Simulation summary

formula; system; theory; remark; ¹¹⁵In isotropic hyperfine coupling constant [MHz]; ¹¹⁵In A-tensor principal value (smallest by absolute value) [MHz]; ¹¹⁵In hyperfine interaction along the principal axis of second-strongest coupling [MHz]; ¹¹⁵In HFCC (largest-magnitude principal component) [MHz]
InGaZnO4 (amorphous, quench rate = 270 K/ps); "In atom (neighbours O at 2.15, 2.26, 2.30 and 2.31 Å; nearest metal Zn at 3.13 Å; 3.27 Å from the defect) with the most spin in its sphere at an O vacancy holding one H (charge 0; as H on metal; the missing O was bonded to 2 In and 1 Ga; nearest metals Ga at 1.7 Å, In at 2.3 Å, In at 3.3 Å, Ga at 3.5 Å and Zn at 3.7 Å)"; HSE06 on r2SCAN geometries; "not checked against measurements; a learned potential made the glass; this method's Ga and In couplings were 30 to 70% too small in two measured radicals; the isotropic part lacks core polarization; this form is never the stable one in HSE06"; 7475; 7385; 7395; 7647